First-principles data

Ta2Nb3Ag (space group Cmmm)
functional: MACE-MPA-0 (machine-learned potential)
bulk modulus: 152 GPa

Ir4Ru5Ni (space group P4/mmm)
functional: SevenNet-0 (machine-learned potential)
volume: 13.8 Å³/atom

TaVCo (space group P4/nbm)
functional: MACE-MPA-0 (machine-learned potential)
bulk modulus: 195 GPa

Hg3ZnS2Te2 (space group P3m1), (0001) biaxial strain, ε = -2.4%
functional: SevenNet-l3i5+D3(BJ) (machine-learned potential)
energy relative to the unstrained cell: 6.912 meV/atom
mean in-plane stress, positive in tension: -1.615 GPa

hexagonal TeSb2 (space group P-3m1), at 1 GPa
functional: TASK
density of states within about 0.2 eV of the Fermi level: 0.071 states/eV per atom

Ag2Cu2AlInGa2Se4Te4 (space group C2), (100) biaxial strain, ε = -1%
functional: rMS-RPBEl
theoretical band gap: 0.41 eV

Re2SSeTe2 (space group R3m)
functional: rVV10
volume: 22.4 Å³/atom

MnPd3Ni4 (space group I4/mmm)
functional: r2SCAN
elastic constant C13: 150.8 GPa
elastic constant C33: 235.9 GPa
elastic constant C44: 113.3 GPa
largest spin moment on one atom: 3.924 μB
Poisson's ratio (Hill average): 0.307
longitudinal speed of sound in a polycrystal: 5.410 km/s